Computed values

Crystal & Space group & Method & Result \\
\hline
NbV$_{2}$Te$_{6}$ & C2/m, No. 12 & r2SCAN+rVV10 & exfoliation energy per unit area 25.13 meV/Å² \\
AsTeSe$_{4}$ & C2/m, No. 12 & r2SCAN+D4 & exfoliation energy per unit area 19.3 meV/Å²; exfoliation energy without dispersion correction 6.91 meV/Å² \\
β-GaSe & - & r2SCAN+rVV10 & exfoliation energy per unit area 15.3 meV/Å² \\
ZrF4 & I4/mmm & r2SCAN+rVV10 & exfoliation energy per unit area 40.6 meV/Å²; exfoliation energy without dispersion correction 26.77 meV/Å² \\
ZrMo$_{2}$O$_{8}$ & C2/m, No. 12 & optB86b-vdW & exfoliation energy per unit area 30.2 meV/Å² \\
Ta$_{3}$Te$_{2}$ & I4/mmm, No. 139 & r2SCAN+D4 & exfoliation energy per unit area 23.23 meV/Å² \\
PbTe$_{2}$ & P$\bar{3}$m1, No. 164 & vdW-DF3-opt2 & exfoliation energy per unit area 49.2 meV/Å² \\
As$_{2}$Te$_{2}$S & R$\bar{3}$m, No. 166 & r2SCAN+D4 & exfoliation energy per unit area 17.2 meV/Å²; exfoliation energy without dispersion correction 5.47 meV/Å² \\
monoclinic GeAs & C2/m, No. 12 & r2SCAN+D4 & exfoliation energy per unit area 16.6 meV/Å²; single-layer E$_{vac}$ − E$_{VBM}$ (E$_{vac}$ − E$_{F}$ for a metal) 5.503 eV; net sheet magnetisation of a free-standing layer 0 μB per nm²; calculated smallest direct bandgap minus fundamental bandgap of an isolated layer 0.10 eV; calculated band gap shift of the free-standing single layer relative to the bulk 1.11 eV \\
Ni$_{2}$Te$_{4}$Br & R$\bar{3}$m, No. 166 & r2SCAN+rVV10 & exfoliation energy per unit area 33.6 meV/Å²; exfoliation energy without dispersion correction 12.83 meV/Å² \\
Hf$_{3}$Se$_{2}$ & I4/mmm, No. 139 & r2SCAN+D4 & exfoliation energy per unit area 22.2 meV/Å²; exfoliation energy without dispersion correction 9.36 meV/Å² \\
Nb$_{2}$Te & P4/nmm, No. 129 & r2SCAN+D4 & exfoliation energy per unit area 24.4 meV/Å²; exfoliation energy without dispersion correction 9.1 meV/Å² \\
MnNb2Te6 & C2/m & r2SCAN+rVV10 & exfoliation energy per unit area 24.9 meV/Å² \\
NiS$_{2}$O$_{6}$F$_{2}$ & R$\bar{3}$, No. 148 & r2SCAN+U+rVV10 & exfoliation energy per unit area 12.62 meV/Å² \\
Dy$_{2}$Te$_{5}$O$_{13}$ & P$\bar{1}$, No. 2 & r2SCAN+rVV10 & exfoliation energy per unit area 47.54 meV/Å² \\
1T-TiTe$_{2}$ & - & r2SCAN+rVV10 & exfoliation energy per unit area 22.5 meV/Å²; exfoliation energy without dispersion correction 5.77 meV/Å² \\